Calculated properties

Calculations on MnFeZn$_2$ [I4/mmm, No. 139] with r²SCAN yield a net moment of 1.46 μB per atom.